First-principles data

AuInCr4Se8 (F-43m)
functional: PBEsol
volume: 21.4 Å³/atom

CsCNS (Pnma)
functional: mBJ
calculated band gap: 5.25 eV

Ca$_3$RhCrO$_6$ (R$\bar{3}$c)
functional: PBE+U
volume: 12.1 Å³/atom

Ta$_2$O$_5$ (tantala) (Cmmm)
functional: PBE
remark: doubtful: it includes the strain energy of another functional's geometry
energy relative to the I4/mmm structure: -114.9 meV/atom

InNaO (P4/mmm)
functional: PBEsol
volume: 16.5 Å³/atom

ordered TiSi$_{0.5}$Ge$_{0.5}$ (Pmmm), biaxially strained by +3% in the (001) plane
functional: SCAN
density of states within about 0.2 eV of the Fermi level: 0.511 states/eV per atom

Ga$_8$Te$_2$Se$_5$S, freestanding sheet
functional: PBE+rVV10L
ionization energy: 5.56 eV

PdCoOSe (R3m)
functional: vdW-DF-C09
density of states within about 0.2 eV of the Fermi level: 0.828 states/eV per atom
mean Fermi velocity: 1.783 10⁵ m/s